Simulation summary

RPBE-D3//r2SCAN+rVV10 gives acetic acid adsorbed on Si0.5Ge0.5(100)-(2×1), with one Cl on each dimer atom (non-dissociative adsorption, θ = 0.82 nm⁻²) (remark: not checked against measurements; one random arrangement of the alloy) an electronic adsorption energy ΔE<sub>ads</sub>, exothermic negative of -0.27 eV.
rev-vdW-DF2//r2SCAN+rVV10 predicts that ZnEt2 adsorbed on bare bixbyite In2O3(111) (non-dissociative adsorption, θ = 0.56 nm⁻²) (remark: not checked against measurements; at best metastable, as a reacted form is lower in r2SCAN+rVV10) has an electronic adsorption energy ΔE<sub>ads</sub>, exothermic negative of -0.93 eV.
r2SCAN+rVV10//rev-vdW-DF2 gives Al(iPr-amd)I2 on the Al/Co-terminated CoAl(110) surface (iPr-amd: N,N'-diisopropylacetamidinate) (remark: the same calculation in rev-vdW-DF2 missed its lab check; an adsorbate has partly split; the slab's lower magnetic state isn't used) an adsorbate binding energy (negative = attractive) of -3.95 eV and a formation energy relative to Al(s), CH<sub>4</sub>(g), NH<sub>3</sub>(g), HI(g) and H<sub>2</sub>(g) of 0.03 eV.
HSE06-D3//r2SCAN+rVV10 predicts that SiH<sub>4</sub> adsorbed on a β-Si<sub>3</sub>N<sub>4</sub>(0001) surface terminated with 6.0 OH nm⁻² and 6.0 NH nm⁻² (non-dissociative adsorption, θ = 0.67 nm⁻²) (remark: not checked against measurements; the surface is metastable, as it has a lower form) has an electronic adsorption energy ΔE<sub>ads</sub>, exothermic negative of -0.33 eV.
RPBE-D3//r2SCAN+rVV10 predicts that Hf(NEt2)4 adsorbed on α-cristobalite SiO2(101) with 4.9 single silanols per nm² (non-dissociative adsorption, θ = 0.61 nm⁻²) (remark: the same calculation in r2SCAN+rVV10 missed its lab check; at best metastable, as a reacted form is lower in r2SCAN+rVV10) has an electronic adsorption energy ΔE<sub>ads</sub>, exothermic negative of -1.06 eV.
optB88-vdW//rev-vdW-DF2 predicts that adsorbed Rh(CH<sub>2</sub>CHCH<sub>2</sub>)<sub>3</sub> on Rh(211) (remark: the same calculation in rev-vdW-DF2 missed its lab check; some starts fell apart, so it may be short-lived) has an adsorbate binding energy (negative = attractive) of -4.16 eV and a reaction energy of formation from solid rhodium, gaseous CH<sub>4</sub> and gaseous H<sub>2</sub> of 6.20 eV.
HSE06-D3//r2SCAN+rVV10 predicts that InMe3 adsorbed on GaN(0001), with OH on three in four of the top Ga atoms and H2O on the rest (non-dissociative adsorption, θ = 0.95 nm⁻²) (remark: not checked against measurements; the slab has an unscreened polarization field; the surface is metastable, as it has a lower form; a bond of the surface opens) has an electronic adsorption energy ΔE<sub>ads</sub>, exothermic negative of -0.96 eV.
optB88-vdW//rev-vdW-DF2 gives CH3C(CH3)O adsorbed on Si-terminated C49-TiSi2(021) (axes a < c < b) (remark: the same calculation in rev-vdW-DF2 missed its lab check; the surface itself rearranges) an adsorbate binding energy (negative = attractive) of -1.57 eV and a ΔE<sub>f</sub> (vs. CH<sub>4</sub>(g), H<sub>2</sub>O(g), H<sub>2</sub>(g)) of 1.24 eV.
RPBE-D3//r2SCAN+rVV10 predicts that HfCp2Me2 adsorbed on 4H-SiC(0001), with one OH on each top Si atom (non-dissociative adsorption, θ = 1.02 nm⁻²) (remark: not checked against measurements; an idealized termination) has an electronic adsorption energy ΔE<sub>ads</sub>, exothermic negative of -0.61 eV.
rev-vdW-DF2 predicts that atomic I adsorbed on Al-terminated θ-CuAl2(001) precovered with 10.9 Al per nm² (in-plane cell area 1.46 nm²) (remark: this method missed its lab check on clean surfaces) has an adsorbate binding energy (negative = attractive) of -2.98 eV and a ΔE<sub>ads</sub> relative to the clean surface (positive = weaker adsorption) of -0.14 eV.
ωB97M-V//r2SCAN+rVV10 gives acetylacetone (enol) adsorbed on hydroxylated anatase TiO2(001), with 4.7 terminal OH per nm² (non-dissociative adsorption, θ = 0.78 nm⁻²) (remark: not checked against measurements; the real surface's reconstruction is left out) an electronic adsorption energy ΔE<sub>ads</sub>, exothermic negative of -1.08 eV.
HSE06-D3//r2SCAN+rVV10 predicts that Ni(EtCp)2 adsorbed on hydroxylated α-Al2O3(0001), with 15.3 bridging OH per nm² (non-dissociative adsorption, θ = 0.73 nm⁻²) (remark: not checked against measurements) has an electronic adsorption energy ΔE<sub>ads</sub>, exothermic negative of -1.11 eV.
ωB97M-V//r2SCAN+rVV10 gives the HCHO adsorption complex on OH-covered amorphous HfO<sub>2</sub>, with 6.7 OH groups/nm² (non-dissociative adsorption, θ = 0.84 nm⁻²) (remark: not checked against measurements; one small patch, and a learned potential made the glass; at best metastable, as a reacted form is lower in r2SCAN+rVV10; a bond of the surface opens) an electronic adsorption energy ΔE<sub>ads</sub>, exothermic negative of -0.85 eV.
rev-vdW-DF2 predicts that H<sub>2</sub> on O-precovered Ru(0001) (11.8 O/nm²) (in-plane cell area 1.02 nm²) (remark: this method missed its lab check on clean surfaces; a stray imaginary mode, so a lower structure may lie near) has an adsorbate binding energy (negative = attractive) of -0.07 eV.
rev-vdW-DF2 predicts that adsorbed SiHCl<sub>3</sub> on Mo(321) (remark: this method missed its lab check; some starts fell apart, so it may be short-lived) has an adsorbate binding energy (negative = attractive) of -0.88 eV and a ΔE<sub>f</sub> (vs. HCl(g), SiH<sub>4</sub>(g), H<sub>2</sub>(g)) of -3.30 eV.
RPBE//rev-vdW-DF2 predicts that Ir(CH<sub>2</sub>CHCH<sub>2</sub>)<sub>3</sub> on Al/Ir-terminated IrAl(110) with 2.8 preadsorbed CH<sub>2</sub>CHCH<sub>2</sub> per nm² (in-plane cell area 1.79 nm²) (remark: the same calculation in rev-vdW-DF2 missed its lab check on clean surfaces) has an adsorbate binding energy (negative = attractive) of 0.44 eV.
vdW-DF2 gives NH<sub>2</sub> adsorbed on TiN(111) with O occupying all sites of the next N layer (non-dissociative adsorption, θ = 1.08 nm⁻²) (remark: not checked against measurements; an idealized termination; a bond of the surface opens) an electronic adsorption energy ΔE<sub>ads</sub>, exothermic negative of -3.37 eV.
HSE06-D3//r2SCAN+rVV10 gives Si(OEt)4 adsorbed on Si(100)-(2×1), with one Cl on each dimer atom (non-dissociative adsorption, θ = 0.85 nm⁻²) (remark: not checked against measurements) an electronic adsorption energy ΔE<sub>ads</sub>, exothermic negative of -0.61 eV.
RPBE//rev-vdW-DF2 gives the Al(CH<sub>3</sub>)<sub>3</sub>/NiAl(110) adsorption system (Al/Ni-terminated, precovered with 22.4 Ni atoms nm⁻²) (in-plane cell area 0.94 nm²) (remark: the same calculation in rev-vdW-DF2 missed its lab check on clean surfaces; the surface itself rearranges; the program warned about an electronic state; the layer rearranges into a higher form than its reference, and a lower one may exist; an adsorbed state may be short-lived) an adsorbate binding energy (negative = attractive) of -1.84 eV and a ΔE<sub>ads</sub> relative to the clean surface (positive = weaker adsorption) of -1.89 eV.
r2SCAN+rVV10 gives CO adsorbed on AlN(0001), with NH2 on three in four of the top Al atoms and NH3 on the rest (coverage 1.00 per nm², intact) (remark: not checked against measurements; the slab has an unscreened polarization field) an electronic adsorption energy ΔE<sub>ads</sub>, exothermic negative of -0.14 eV.
RPBE//rev-vdW-DF2 predicts that adsorbed CH<sub>3</sub>C(CH<sub>2</sub>)OH on Ni(111) (remark: the same calculation in rev-vdW-DF2 missed its lab check) has an adsorbate binding energy (negative = attractive) of 0.07 eV and a ΔE<sub>f</sub> (vs. CH<sub>4</sub>(g), H<sub>2</sub>O(g), H<sub>2</sub>(g)) of 3.79 eV.
rev-vdW-DF2//r2SCAN+rVV10 gives Si(nPr)Cl3 adsorbed on hydroxylated monoclinic ZrO2(-111), with 4.5 bridging OH per nm² (non-dissociative adsorption, θ = 0.75 nm⁻²) (remark: not checked against measurements; partly dissociated, with a bond stretched by over 18%; at best metastable, as a reacted form is lower in r2SCAN+rVV10; a bond of the surface opens) an electronic adsorption energy ΔE<sub>ads</sub>, exothermic negative of -1.64 eV.
ωB97M-V//r2SCAN+rVV10 predicts that O<sub>3</sub> on clean In<sub>0.5</sub>Ga<sub>0.5</sub>As(110) (non-dissociative adsorption, θ = 0.69 nm⁻²) (remark: the same calculation in r2SCAN+rVV10 missed its lab check; the alloy is an ordered stand-in; at best metastable, as a reacted form is lower in r2SCAN+rVV10) has an electronic adsorption energy ΔE<sub>ads</sub>, exothermic negative of -2.54 eV.
RPBE-D3//r2SCAN+rVV10 gives NH2 adsorbed on hydroxylated wurtzite ZnO(0001), with 5.6 bridging OH per nm² (coverage 0.92 per nm², intact) (remark: not checked against measurements; the gap nearly closes, so it's sensitive to the cell and method; the slab has an unscreened polarization field) an electronic adsorption energy ΔE<sub>ads</sub>, exothermic negative of -1.10 eV.